Computed values

Compound; Symmetry; Method; Result
Ag3BiSe3; R3c; r²SCAN+rVV10; "main component Vzz of the EFG tensor at Ag -12.5 ×10²¹ V/m²; asymmetry parameter η of the Ag EFG tensor 0.68; main component Vzz of the EFG tensor at Bi -17.8 ×10²¹ V/m²; asymmetry parameter η of the Bi EFG tensor 0.00; magnitude of e²qQ/h at the Bi site 181 MHz; highest Bi NQR frequency 30.2 MHz"
ZnSnO3; R-3c; r2SCAN; "main component Vzz of the EFG tensor at Zn 15.7 ×10²¹ V/m²; asymmetry parameter η of the Zn EFG tensor 0.00; magnitude of e²qQ/h at the Zn site 46.4 MHz; highest Zn NQR frequency 13.9 MHz; main component Vzz of the EFG tensor at Sn -0.36 ×10²¹ V/m²; asymmetry parameter η of the Sn EFG tensor 0.00"
Ac2O2(O2); C2/m; r2SCAN; "main component Vzz of the EFG tensor at Ac 12.9 ×10²¹ V/m²; asymmetry parameter η of the Ac EFG tensor 0.26"
BaAuGa11; C2/m; r2SCAN; "main component Vzz of the EFG tensor at Ba 4.98 ×10²¹ V/m²; asymmetry parameter η of the Ba EFG tensor 0.87; magnitude of e²qQ/h at the Ba site 28.4 MHz; highest Ba NQR frequency 15.9 MHz"
MgPd8P2; C2/m; r2SCAN; "main component Vzz of the EFG tensor at Mg -0.31 ×10²¹ V/m²; asymmetry parameter η of the Mg EFG tensor 0.95; magnitude of e²qQ/h at the Mg site 1.47 MHz; highest Mg NQR frequency 0.392 MHz; main component Vzz of the EFG tensor at P -1.82 ×10²¹ V/m²; asymmetry parameter η of the P EFG tensor 0.75"
Sr8As5Cl; I-4; r²SCAN+rVV10; "main component Vzz of the EFG tensor at Cl 0.05 ×10²¹ V/m²; asymmetry parameter η of the Cl EFG tensor 0.00; magnitude of e²qQ/h at the Cl site 0.099 MHz; highest Cl NQR frequency 0.049 MHz"
YNi2IrB; P4/mmm; r2SCAN; "main component Vzz of the EFG tensor at Y 7.12 ×10²¹ V/m²; asymmetry parameter η of the Y EFG tensor 0.00; main component Vzz of the EFG tensor at Ni -2.02 ×10²¹ V/m²; asymmetry parameter η of the Ni EFG tensor 0.54; magnitude of e²qQ/h at the Ni site 7.89 MHz; highest Ni NQR frequency 4.13 MHz"
CsAgZnCl4; P21/m; r²SCAN+rVV10; "main component Vzz of the EFG tensor at Cs -1.62 ×10²¹ V/m²; asymmetry parameter η of the Cs EFG tensor 0.47; magnitude of e²qQ/h at the Cs site 0.134 MHz; highest Cs NQR frequency 0.028 MHz; main component Vzz of the EFG tensor at Ag -2.47 ×10²¹ V/m²; asymmetry parameter η of the Ag EFG tensor 0.60"
Sr4SbTe2Br; I4/mmm; r²SCAN+rVV10; "main component Vzz of the EFG tensor at Sb -5.38 ×10²¹ V/m²; asymmetry parameter η of the Sb EFG tensor 0.00; magnitude of e²qQ/h at the Sb site 70.7 MHz; highest Sb NQR frequency 21.2 MHz; main component Vzz of the EFG tensor at Te 1.69 ×10²¹ V/m²; asymmetry parameter η of the Te EFG tensor 0.00"
YHfNi2Al4; Amm2; r2SCAN; "main component Vzz of the EFG tensor at Y 5.37 ×10²¹ V/m²; asymmetry parameter η of the Y EFG tensor 0.97; main component Vzz of the EFG tensor at Hf -18.0 ×10²¹ V/m²; asymmetry parameter η of the Hf EFG tensor 0.35; magnitude of e²qQ/h at the Hf site 1469 MHz; highest Hf NQR frequency 311 MHz"
Hf4C2BiSe; P-6m2; r2SCAN; "main component Vzz of the EFG tensor at C 0.18 ×10²¹ V/m²; asymmetry parameter η of the C EFG tensor 0.00; main component Vzz of the EFG tensor at Bi -41.3 ×10²¹ V/m²; asymmetry parameter η of the Bi EFG tensor 0.00; magnitude of e²qQ/h at the Bi site 422 MHz; highest Bi NQR frequency 70.3 MHz"
Zr6CuAl; I4/mmm; r2SCAN; "main component Vzz of the EFG tensor at Cu -0.46 ×10²¹ V/m²; asymmetry parameter η of the Cu EFG tensor 0.00; magnitude of e²qQ/h at the Cu site 2.45 MHz; highest Cu NQR frequency 1.23 MHz; main component Vzz of the EFG tensor at Al -1.00 ×10²¹ V/m²; asymmetry parameter η of the Al EFG tensor 0.00"
LaAg3(CN)6·3H2O; P63/mcm; r²SCAN+rVV10; "main component Vzz of the EFG tensor at Ag -32.3 ×10²¹ V/m²; asymmetry parameter η of the Ag EFG tensor 0.01; main component Vzz of the EFG tensor at La 2.11 ×10²¹ V/m²; asymmetry parameter η of the La EFG tensor 0.00; magnitude of e²qQ/h at the La site 10.5 MHz; highest La NQR frequency 2.26 MHz"
CsNaSb2; Pnma; r²SCAN+rVV10; "main component Vzz of the EFG tensor at Cs 3.36 ×10²¹ V/m²; asymmetry parameter η of the Cs EFG tensor 0.01; magnitude of e²qQ/h at the Cs site 0.278 MHz; highest Cs NQR frequency 0.060 MHz; main component Vzz of the EFG tensor at Na -0.36 ×10²¹ V/m²; asymmetry parameter η of the Na EFG tensor 0.72"
Mn3ZnCN; P-3m1; r2SCAN; "main component Vzz of the EFG tensor at Zn -4.82 ×10²¹ V/m²; asymmetry parameter η of the Zn EFG tensor 0.00; magnitude of e²qQ/h at the Zn site 14.2 MHz; highest Zn NQR frequency 4.26 MHz; main component Vzz of the EFG tensor at C 0.48 ×10²¹ V/m²; asymmetry parameter η of the C EFG tensor 0.70"
CsAgZrS3; P21/m; r²SCAN+rVV10; "main component Vzz of the EFG tensor at Zr -5.15 ×10²¹ V/m²; asymmetry parameter η of the Zr EFG tensor 0.68; magnitude of e²qQ/h at the Zr site 21.9 MHz; highest Zr NQR frequency 6.11 MHz"